First-principles data

Formula	Theory	Remark	Log10 of the forward rate constant in s⁻¹ (200 °C)	Log10 of the forward rate constant in s⁻¹ (300 °C)	Log10 of the forward rate constant in s⁻¹ (400 °C)	Log10 of the backward rate constant in s⁻¹ (300 °C, per site at unit coverages)
the reaction CH3CHC* → CH2CHC* + H* on Ru(10-15)	harmonic transition-state theory on r2SCAN+rVV10//rev-vdW-DF2	the same calculation in rev-vdW-DF2 missed its lab check on barriers	12.7	12.7	12.8	6.5
surface reaction CH3NCH_ads → CH3N_ads + CH_ads over Mo(110)	harmonic transition-state theory on rev-vdW-DF2	this method missed its lab check on barriers	5.2	6.6	7.6	-3.5